First-principles data

Formula; Space group; Functional; Result
FeNi₆Cu; #187; r2SCAN; "logarithmic volume derivative of the magnetic moment 0.54; bulk modulus 207 GPa"
Mg₃Pt₂Ag; #123; r2SCAN; ρλ product along the least favorable axis 13.5 ×10⁻¹⁶ Ω m²
RhPt₂Zn; #65; r2SCAN; "ε_2 at 0.5 eV excluding the intraband (Drude) term 99; ε_2 at 0.75 eV excluding the intraband (Drude) term 52; ε_2 at 1 eV excluding the intraband (Drude) term 44; ε_2 at 1.25 eV excluding the intraband (Drude) term 36; ε_2 at 1.5 eV excluding the intraband (Drude) term 30; ε_2 at 2 eV excluding the intraband (Drude) term 19"
CaAg2Si2; P4/nmm; r2SCAN; "spectral width of the indefinite-permittivity range 0.00 eV; average interband ε₂ between 800 and 2500 nm 28"